According to LAK on r2SCAN geometries, an O atom (bonded to 1 In, 1 Ga and 2 Zn; 2.36 Å from the defect) at an O vacancy (charge 0; the missing O was bonded to 2 Ga and 1 Zn; nearest metals Ga at 1.5 Å, Ga at 1.6 Å, Zn at 1.9 Å, Zn at 3.1 Å and Ga at 3.7 Å) in amorphous InGaZnO4 of low density (5.24 g/cm³) (remark: such values missed their lab check; a learned potential made the glass) has a C_Q(¹⁷O) of 2.96 MHz. According to r²SCAN, an O atom (bonded to 2 In and 2 Zn; 2.57 Å from the defect) at an O vacancy holding one H (charge +1; as H on metal; the missing O was bonded to 3 In and 1 Zn; nearest metals Zn at 2.0 Å, In at 2.2 Å, In at 2.5 Å, In at 2.5 Å and In at 3.6 Å) in In-Ga-Zn oxide (amorphous, 3:1:2 metal atomic ratio) (remark: such values missed their lab check; a learned potential made the glass) has a C_Q(¹⁷O) of -1.53 MHz and an asymmetry parameter of the nuclear quadrupole interaction of 0.62. At the LAK on r2SCAN geometries level, an O atom (bonded to 1 Ga and 2 Zn at 1.86 to 1.98 Å) in In-Ga-Zn oxide (amorphous, 1:1:4 metal atomic ratio) (defect-free, quenched sample 1) (remark: such values missed their lab check; a learned potential made the glass) shows a C_Q(¹⁷O) of 4.94 MHz. According to r²SCAN, an O atom (bonded to 1 In and 2 Zn at 1.88 to 2.08 Å) in In-Ga-Zn oxide (amorphous, 1:1:2 metal atomic ratio) (defect-free, quenched sample 3) (remark: such values missed their lab check; a learned potential made the glass) has a C_Q(¹⁷O) of 4.40 MHz and an asymmetry parameter of the nuclear quadrupole interaction of 0.54. At the r²SCAN level, an O atom (bonded to 3 In; to 4 In without the defect; 2.90 Å from the defect) at interstitial H (charge -1; as a hydroxyl; nearest metals In at 2.4 Å, In at 2.5 Å, In at 2.6 Å, In at 2.8 Å and In at 3.1 Å) in amorphous In2O3 (remark: such values missed their lab check; a learned potential made the glass; the structure isn't a minimum in HSE06; metals trap two of the electrons, and in HSE06 such forms are almost never as stable as charge +1; includes a lasting rearrangement of the glass) shows a C_Q(¹⁷O) of 4.86 MHz and an asymmetry parameter of the nuclear quadrupole interaction of 0.15. At the LAK on r2SCAN geometries level, an O atom (bonded to 1 In and 3 Zn; 2.91 Å from the defect) at an O vacancy holding two H (charge 0; as two H on metals; the missing O was bonded to 2 In and 2 Zn; nearest metals Zn at 1.9 Å, Zn at 2.3 Å, In at 2.4 Å, In at 2.6 Å and Zn at 2.7 Å) in a-InZnO (In:Zn = 1:3) (remark: such values missed their lab check; a learned potential made the glass; includes a lasting rearrangement of the glass; the sign means little, as η is near 1) shows a C_Q(¹⁷O) of 1.90 MHz. At the r²SCAN level, an O atom (bonded to 2 In and 2 Ga at 1.90 to 2.29 Å) in a-InGaO (In:Ga = 2:1) (defect-free, quenched sample 2) (remark: such values missed their lab check; a learned potential made the glass) shows a C_Q(¹⁷O) of 3.27 MHz and an asymmetry parameter of the nuclear quadrupole interaction of 0.59. According to LAK on r2SCAN geometries, an O atom (bonded to 2 In and 1 Zn; 3.90 Å from the defect) at interstitial H (charge -1; as H on metal; nearest metals Ga at 1.7 Å, Ga at 1.8 Å, In at 2.7 Å, Zn at 3.0 Å and Ga at 3.3 Å) in In-Ga-Zn oxide (amorphous, 2:1:2 metal atomic ratio) (remark: such values missed their lab check; a learned potential made the glass; usually not the lowest form at this charge) has a C_Q(¹⁷O) of -4.37 MHz. At the LAK on r2SCAN geometries level, an O atom (bonded to 2 In and 1 Ga; 3.60 Å from the defect) at interstitial H (charge -1; as a hydroxyl; nearest metals Ga at 2.4 Å, In at 2.6 Å, Ga at 2.9 Å, Ga at 3.0 Å and Ga at 3.1 Å) in a-InGaO (In:Ga = 1:1) (remark: such values missed their lab check; a learned potential made the glass; metals trap two of the electrons, and in HSE06 such forms are almost never as stable as charge +1; includes a lasting rearrangement of the glass) shows a C_Q(¹⁷O) of 3.88 MHz. According to HSE06 on r2SCAN geometries, an O atom (bonded to 1 Ga and 2 Zn; 3.56 Å from the defect) at interstitial H (charge +1; as a hydroxyl; nearest metals Ga at 2.4 Å, Ga at 2.5 Å, Ga at 2.5 Å, Ga at 2.7 Å and In at 3.2 Å) in In-Ga-Zn oxide (amorphous, 1:3:2 metal atomic ratio) (remark: such values missed their lab check; a learned potential made the glass) has a C_Q(¹⁷O) of 5.40 MHz.